Calculated properties

Formula, Symmetry, System, Functional, Remark, Result
Ti2CN, #141, "Cl in an interstitial position, most stable, Cl-for-C kick-out, Cl surrounded by 6 Ti + 8 N + 1 C, host C relaxed off lattice sites, reservoir Cl2(g)", DFT (r2SCAN), "not checked against measurements; the lowest interstitial has a host atom off its site, which may take a high barrier to reach; in the undisturbed crystal it would dissolve less, bind to vacancies much more strongly and perhaps move faster; the small cell strains the interstitial, raising its energy", heat of solution without zero-point correction 6.64 eV; ZPE-corrected solution energy 6.68 eV
O vacancy with added H near the interface of SiO2 on Si0.75Ge0.25(001) strained to Si, -, "z = 5.6 Å into amorphous SiO2, with z = 0 at interface 1", DFT (r2SCAN), one site in one model; not checked against measurements, "passivation reaction energy relative to H2 molecules, with the Fermi level at Si0.75Ge0.25 midgap (negative if exothermic) 0.52 eV"
amorphous indium gallium zinc oxide with an atomic ratio of In:Ga:Zn = 1:3:2, -, "Ga atom (bonded to 3 O and 1 H; to 4 O without the defect; 1.45 Å from the defect) at an O vacancy holding one H (charge -1; as H on metal; the missing O was bonded to 2 Ga and 1 Zn; nearest metals Ga at 1.5 Å, Ga at 1.6 Å, Zn at 2.0 Å, Ga at 3.5 Å and Zn at 3.5 Å)", DFT (r2SCAN), "not checked against measurements; a learned potential made the glass; metals trap two of the electrons, and in HSE06 such forms are almost never as stable as charge +1; without the cell's charged background, about 0.2 eV higher per unit of positive charge; with the core hole its sign may differ", initial-state gallium 1s core-electron binding energy minus its mean value in the film without defects 0.01 eV; initial-state Ga 1s core-level binding energy shift relative to the same atom in the defect-free structure 0.07 eV
"SiO2 α-quartz (0001) with 9.7 geminal Si–OH per nm², following replacement of 6.3 OH per nm² with Cl", -, "one impact of a neutral 50 eV Ar atom, normally incident, aim offset 0.1 Å from the highest Si atom, line passing Cl (2.7 Å above the top) at 1.97 Å and H (1.7 Å above the top) at 1.32 Å, slab 0 K, depth origin at the host's highest atom, increasing downward, negative above", r2SCAN molecular dynamics, "one trajectory, not a mean", projectile dNN (t = 493.9 fs) 4.05 Å
the aqueous oxidation of the Si-Si bond of SiH2-SiH2 in the ring SiH2(SiH2)5 (a cluster model of amorphous silicon) by H2O2, -, "3 further explicit waters, etchant at 1 mol/L, multistep oxidation", ωB97M-V/C-PCM//B3LYP-D4, this method missed its lab check, maximum Gibbs energy rise from the reactants or any minimum to a later transition state at 25 °C 140.1 kJ mol⁻¹; log10 of the pseudo-first-order Eyring rate constant per bond in s⁻¹ at 25 °C and 1 mol/L etchant -11.7
non-crystalline In2O3, -, "O atom (bonded to 4 In; 2.60 Å from the defect) at an O vacancy holding one H (charge +1; as H on metal; the missing O was bonded to 4 In; nearest metals In at 2.0 Å, In at 2.1 Å, In at 2.2 Å, In at 2.9 Å and In at 3.5 Å)", DFT (r2SCAN), "not checked against measurements; a learned potential made the glass; without the cell's charged background, about 0.2 eV higher per unit of positive charge; with the core hole its sign may differ", initial-state oxygen 1s core-electron binding energy minus its mean value in the film without defects 0.47 eV; initial-state O 1s core-level binding energy shift relative to the same atom in the defect-free structure 0.19 eV
cubic SrTiO3 (Pm-3m) doped with Zr on 12.5% of the Ti sites (2.1×10²¹ cm⁻³), -, "neutral dopants in a periodic supercell, undoped r2SCAN lattice parameters, without SOC", HSE06 on r2SCAN geometries, not checked against measurements; forms that distort the whole host were lower, electron–dopant scattering potential (rms matrix element × cell volume) for states 0.80 Å⁻¹ apart and 0.09 eV from the band edge 78 eV Å³
Ru2Al3, I4/mmm, "Sb migration by the vacancy mechanism, on Al's site, paired with a vacancy of Al", optB86b-vdW on r2SCAN geometries, not checked against measurements; an upper bound; activation energies built on it missed their lab check, "migration energy in the (001) plane 1.58 eV; Em (3D), upper bound 3.78 eV; E_saddle,max (solute hops) − E_min (solute–vacancy pair) 1.32 eV"
Ir(CH2CHCH2)(CH2CHCH) adsorbed on Al/Ir-terminated IrAl(110) precovered with 5.9 AlCl per nm², -, 1.02 nm² cell, rev-vdW-DF2, "the layer rearranges into a higher form than its reference, and a lower one may exist; an adsorbed state may be short-lived", net atoms-in-molecules (AIM) charge of the adsorbate -1.84 e; work-function difference between the surface with and without the adsorbate -1.16 eV; highest unscaled harmonic adsorbate frequency ω_max 3221 1/cm
bare Ru(0001), -, "C atom (in CH3; bonded to 3 H, and to 3 Ru of the surface) of reacted Pt(MeCp)Me3 (split into C2H6Pt (on Ru), C6H7 (on Ru) and CH3 (on Ru)), coverage 0.99 per nm²", r2SCAN ΔSCF on r2SCAN+rVV10 geometries, not checked against measurements; other products may be lower, "C 1s binding energy plus the adsorbate-free surface's work function, minus the 1s binding energy of C bonded to 3 H and Pt in gas-phase Pt(MeCp)Me3 -0.02 eV"
the gas-phase protolysis SiCl(CH3)(OCH3)2 + CH3OH → SiCl(OCH3)3 + CH4, -, -, transition-state theory with Eckart tunneling on r2SCAN-D4//ωB97X-D3(BJ), the same calculation in ωB97M-V missed its lab check on rates, log₁₀ of the rate coefficient in cm³ molecule⁻¹ s⁻¹ at 100 °C in the high-pressure limit -35.3; log₁₀ of the rate coefficient in cm³ molecule⁻¹ s⁻¹ at 200 °C in the high-pressure limit -31.2; log₁₀ of the rate coefficient in cm³ molecule⁻¹ s⁻¹ at 300 °C in the high-pressure limit -28.4; log₁₀ of the rate coefficient in cm³ molecule⁻¹ s⁻¹ at 400 °C in the high-pressure limit -26.4
"Ge–O bond-breaking reaction in aqueous HF2⁻ etching of SiGe oxide, modeled by the Ge(OH)3-OSiH3 cluster", -, "plus 6 explicit H2O, etchant conc. 1 M, proceeding associatively", ωB97M-V/C-PCM//B3LYP-D4, this method missed its lab check; the change with temperature is unreliable, log10 of the pseudo-first-order Eyring rate constant per bond in s⁻¹ at 80 °C and 1 mol/L etchant 6.4